First-principles data

At the optB88-vdW level, AlPGeS (No. 156) (remark: without LO-TO splitting) shows a highest zone-center phonon of 428 cm-1.
At the r²SCAN level, RhIrCuW (No. 119) (remark: without LO-TO splitting) shows a highest zone-center phonon of 220 cm-1.
At the HSE level, AlIn3SbP3 (No. 25) (remark: without LO-TO splitting) shows a highest zone-center phonon of 395 cm-1.
At the r²SCAN level, Cu2Eu2SiGe (No. 187) (same cell size and shape as Ca2Cu2SiGe) (remark: doubtful: it relaxed to a cell whose proportions differ from the given one's by over 8%; without LO-TO splitting) shows a highest zone-center phonon of 324 cm-1.
According to GGA-PBEsol, CsInSe (Cmcm) (remark: without LO-TO splitting) has a highest zone-center phonon of 174 cm-1.
At the CHGNet 0.3.0 (machine-learned potential) level, Fe2Si (No. 164) (+0.75% shear, axes [0001] and [11-20]) (remark: without LO-TO splitting) shows a highest zone-center phonon of 271 cm-1.
According to r2SCAN+D3(BJ), NaHSe (No. 11) (remark: without LO-TO splitting) has a highest zone-center phonon of 2344 cm-1.
At the HSE level, HfGa2MgO6 (No. 146) (remark: without LO-TO splitting) shows a highest zone-center phonon of 696 cm-1.